Computed values

Formula	Symmetry	Case	Theory	Remark	ΔH_f [eV per atom]
GaInPSb	P3m1	-	DFT-PBE	-	-0.16
CdMgGe2As4	P2221	superlattice, 2/2 stacking	DFT-r2SCAN	-	-0.26
Al2AsSb	R3m	-	PET-OMAD-S (machine-learned potential)	-	-0.24
TiSnS2Se2	P3m1	-	DFT (LDA)	doubtful: it includes the strain energy of another functional's geometry	-0.91
Sn2ZrHfO8	P-1	superlattice, 1/1 stacking	SevenNet-0 (machine-learned potential)	-	-2.55
RbCsO2	Pmmm	superlattice, 2/2 stacking	DFT-PBE	doubtful: it includes the strain energy of another functional's geometry	-0.92
WTaSiGe	Pmm2	superlattice, 2/2 stacking	DFT-PBE	-	-0.06
Sn2CSi	P-4m2	-	DFT-PBEsol	-	0.66